formula; case; method; mean Ga–O_phosphoryl distance [angstrom]; average Ga–OH bond length [angstrom]; average gallium–water bond length [angstrom]; number of H-bonds donated to outer-shell waters; total number of HBs accepted from the outer solvating waters
[Ga(H2PO4)(OH)(H2O)4]+ (solvent: water); "octahedral, singlet, ligand bound by 1 phosphoryl O, protonated at phosphoryl O ×2; ligand, in any protonation state: phosphate"; B3LYP-D4/C-PCM with 12 explicit outer waters; 1.925; 1.912; 2.050; 9; 5